formula; case; theory; remark; result; expt.
180° domain wall of (010) orientation in HfO2 in its polar orthorhombic Pca2_1 structure; biaxially strained by +1% in the plane normal to the polar axis, with the tetragonal pattern kept and the polar layers offset by half a cell; HSE06 on r2SCAN+rVV10 geometries; not checked against measurements; "calculated band-gap energy (of a single domain, on the supercell's k-mesh) 6.10 eV; calculated band-gap energy (with the walls, on the supercell's k-mesh) 6.08 eV; ΔE_VBM relative to a single domain 0.05 eV; change in conduction band minimum from the single-domain value 0.02 eV"; -
ZrO2:Ga (Pca2₁, 6.25% cation-site substitution, 1.56% of O sites vacant for charge balance); fully relaxed, one Zr30Ga2O63 SQS, lowest unconstrained polarization switching pathway found for 32 f.u.; HSE06 on r2SCAN+rVV10 geometries; -; calculated band-gap energy (at the transition state) 5.09 eV; -
tetragonal ZrO2:Gd,Nb (P42/nmc, 6.25% Gd and 6.25% Nb relative to all cations); fully relaxed, single Zr28Gd2Nb2O64 SQS; r2SCAN+rVV10; "not checked against measurements; 4f levels left out"; calculated band-gap energy (counting any defect levels) 3.74 eV; -
bilayer WSe2 (bottom)/WSSe (top, Se-W-S going up) with stacking sequence AbA BaB; stacking notation starts at the bottom, capitals mark anions, common in-plane lattice imposed on the layers; DFT-LDA; not checked against measurements; calculated band-gap energy 1.26 eV; -
HfO2:Mg (Pca2₁, 3.12% cation-site substitution, 1.56% of O sites vacant for charge balance); (111) film, +3% biaxial strain, one Hf31MgO63 SQS; HSE06 on r2SCAN+rVV10 geometries; not checked against measurements; calculated band-gap energy (counting any defect levels) 5.41 eV; -
cadmium-doped wurtzite ZnO (25% of cation sites); (0001) film, -2% biaxial strain, one Zn36Cd12O48 SQS; HSE06 on r2SCAN+rVV10 geometries; this method missed its lab check; calculated band-gap energy (counting any defect levels) 1.97 eV; -
Hf0.5Zr0.5O2 with the monoclinic P21/c structure, Ca acceptors on 9.38% of the cation sublattice, O-site vacancies (4.69%) providing charge compensation; fully relaxed, single Zr15Hf14Ca3O61 SQS; r2SCAN+rVV10; not checked against measurements; calculated band-gap energy (counting any defect levels) 4.08 eV; -
180° polarization domain wall on (11-20) in wurtzite-structure MgSe; {11-20} inversion domain boundary, biaxially strained by -3% in the plane normal to [0001]; HSE06 on r2SCAN+rVV10 geometries; "not checked against measurements; small changes of the gap are unreliable"; "calculated band-gap energy (of a single domain, on the supercell's k-mesh) 3.65 eV; calculated band-gap energy (with the walls, on the supercell's k-mesh) 3.73 eV; ΔE_VBM relative to a single domain -0.02 eV; change in conduction band minimum from the single-domain value 0.05 eV"; -
Ruddlesden–Popper (RP) compound Sr5Ti4O13; (001) film at +1% biaxial strain, space group Cmc21; HSE06 on r2SCAN+rVV10 geometries; "not checked against measurements; its symmetry isn't settled"; calculated band-gap energy 3.38 eV; -
gallium-doped wurtzite Al0.67Sc0.33N (8.33% of cation sites); (0001) film, biaxial strain ε = 0%, one Al28Sc16Ga4N48 quasirandom cell, lowest-lying unconstrained +P to −P path found, 48 f.u.; HSE06 on r2SCAN+rVV10 geometries; -; calculated band-gap energy (at the transition state) 4.23 eV; -
Ge-doped monoclinic Hf0.5Zr0.5O2 (P21/c) with 6.25% of cation sites substituted; in-plane cell vectors of the polar phase's (111) plane scaled by 0% biaxial strain, own orientation of lowest energy, one special quasi-random Hf15Zr15Ge2O64 cell; DFT-LDA; "not checked against measurements; the monoclinic phase is strongly distorted"; calculated band-gap energy (counting any defect levels) 3.89 eV; -
ZrO2:Sc (Pca2₁, 6.25% cation-site substitution, 1.56% of O sites vacant for charge balance); (111) layer under equibiaxial strain of +3%, one Zr30Sc2O63 special quasi-random cell, domain-wall-free polarization reversal through the tetragonal phase; HSE06 on r2SCAN+rVV10 geometries; "the polar phase is strongly distorted; the tetragonal structure is distorted"; calculated band-gap energy (at the transition state) 5.25 eV; -
monoclinic (P21/c) ZrO2 with Y on 12.5% of the cation sites and compensating vacancies on 3.12% of the O sites, with the dopants filling adjacent cation planes in turn, normal to the polar phase's a axis; stress-free, Zr28Y4O62 cell; HSE; not checked against measurements; calculated band-gap energy (counting any defect levels) 5.26 eV; -
polar orthorhombic (Pca21) Hf0.5Zr0.5O2 with Cd on 6.25% of the cation sites and compensating vacancies on 3.12% of the O sites; stress-free, one quasi-random Hf15Zr15Cd2O62 cell, uniform polarization reversal with oxygen crossing the cation planes, through Pbcm; HSE06 on r2SCAN+rVV10 geometries; -; calculated band-gap energy (at the transition state) 4.40 eV; -
wurtzite Al0.67Sc0.33N with Y on 12.5% of the cation sites; stress-free, one quasi-random Al26Sc16Y6N48 cell; r2SCAN+rVV10; the same calculation in HSE06 missed its lab check; calculated band-gap energy (counting any defect levels) 3.39 eV; -
La-doped tetragonal (P42/nmc) Hf0.5Zr0.5O2 with La on 6.25% of cation sites and compensating vacancies on 1.56% of O sites; in-plane cell vectors of the polar phase's (111) plane scaled by +2% biaxial strain, own orientation of lowest energy, one special quasi-random Hf15Zr15La2O63 cell; HSE06 on r2SCAN+rVV10 geometries; "not checked against measurements; the tetragonal cell is distorted, and is tetragonal only on average"; calculated band-gap energy (counting any defect levels) 5.29 eV; -
Ruddlesden-Popper Sr3Ti2O7 with Sr-site Pb substitution (x = 2/2 per formula unit); most stable configuration found, cell and ions fully relaxed, P-1 symmetry; HSE06 on r2SCAN+rVV10 geometries; not checked against measurements; calculated band-gap energy 2.88 eV; -
monolayer GeSe in the SnS structure; subjected to -4% biaxial strain, after structural optimization of a polar input geometry; HSE06 on r2SCAN+rVV10 geometries; not checked against measurements; calculated band-gap energy 1.07 eV; -
rhombohedral barium metatitanate; -; HSE06 on r2SCAN+rVV10 geometries; -; calculated band-gap energy 3.87 eV; BaTiO3 (tetragonal, P4mm): band gap 3.2 eV
nonpolar layered hexagonal GaN in which the layers are held flat and scandium substitutes for 41.7% of all cations while occupying only alternate basal layers; Ga28Sc20N48 cell at its equilibrium lattice parameters; r2SCAN+rVV10; the same calculation in HSE06 missed its lab check; calculated band-gap energy (counting any defect levels) 1.06 eV; -
anatase TiO2 with 1 Ca for Ti and 2 F for O in 8 formula units; lowest arrangement found, stress-free, space group P-42m; HSE06 on r2SCAN+rVV10 geometries; not checked against measurements; calculated band-gap energy 3.70 eV; -
lutetium-doped wurtzite AlN (33.3% of cation sites); (0001) film, biaxial strain ε = 0%, one Al32Lu16N48 quasirandom cell, lowest-lying unconstrained +P to −P path found, 48 f.u.; HSE06 on r2SCAN+rVV10 geometries; -; calculated band-gap energy (at the transition state) 3.99 eV; -
germanium-doped zinc blende Al0.67Sc0.33N, 6.25% of cation sites, with vacancy compensation on 2.08% of cation sites; fully relaxed, single Al28Sc16Ge3N48 SQS; GGA-PBEsol; the same calculation in HSE06 missed its lab check; calculated band-gap energy (counting any defect levels) 1.87 eV; -
perovskite-type SrTiO3/SrZrO3 superlattice with (111) interfaces; P21/c phase, 1/1 cation-layer periodicity, no external stress; HSE06 on r2SCAN+rVV10 geometries; not checked against measurements; calculated band-gap energy 4.30 eV; -
Ga0.75Sc0.25N in the layered hexagonal phase constrained flat, with anion-site O at 6.25% and compensating cation vacancies at 2.08% of cation sites; fully relaxed, single Ga35Sc12N45O3 SQS; HSE06 on r2SCAN+rVV10 geometries; this method missed its lab check; calculated band-gap energy (counting any defect levels) 2.88 eV; -
rutile TiO2 with 1 Si for Ti in 8 formula units; (001) film at +2% biaxial strain, space group C2; DD-PBE0 on r2SCAN+rVV10 geometries; not checked against measurements; calculated band-gap energy 3.33 eV; -
Pca2₁ ZrO2 with 12.5% Gd on cation sites and 6.25% F on anion sites; fully relaxed, single Zr28Gd4O60F4 SQS; DFT-LDA; "not checked against measurements; 4f levels left out"; calculated band-gap energy (counting any defect levels) 3.87 eV; -
Gd-doped tetragonal (P42/nmc) Hf0.5Zr0.5O2 with Gd on 6.25% of cation sites and compensating vacancies on 1.56% of O sites; in-plane cell vectors of the polar phase's (111) plane scaled by +2% biaxial strain, own orientation of lowest energy, one special quasi-random Hf15Zr15Gd2O63 cell; GGA-PBEsol; "not checked against measurements; the tetragonal cell is distorted, and is tetragonal only on average; 4f levels left out"; calculated band-gap energy (counting any defect levels) 3.90 eV; -
GaN (wurtzite), Zn content 12.5% and Si content 12.5% of cation sites; fully relaxed, one Ga36Zn6Si6N48 SQS, lowest unconstrained polarization switching pathway found for 48 f.u.; HSE06 on r2SCAN+rVV10 geometries; -; calculated band-gap energy (at the transition state) 2.62 eV; -
polar orthorhombic (Pca21) ZrO2 with Gd on 6.25% of the cation sites, Ge on 3.12% of the cation sites and compensating vacancies on 1.56% of the O sites; stress-free, one quasi-random Zr29Gd2GeO63 cell; GGA-PBEsol; "not checked against measurements; 4f levels left out"; calculated band-gap energy (counting any defect levels) 3.62 eV; -
AlN (wurtzite), Mg content 16.7% and Hf content 16.7% of cation sites; fully relaxed, single Al32Mg8Hf8N48 SQS; HSE; this method missed its lab check; calculated band-gap energy (counting any defect levels) 3.51 eV; -
Hf0.5Zr0.5O2:Ca (Pca2₁, 3.12% cation-site substitution, 1.56% of O sites vacant for charge balance); (001) film, +2% biaxial strain, one Zr16Hf15CaO63 SQS; HSE06 on r2SCAN+rVV10 geometries; not checked against measurements; calculated band-gap energy (counting any defect levels) 5.05 eV; -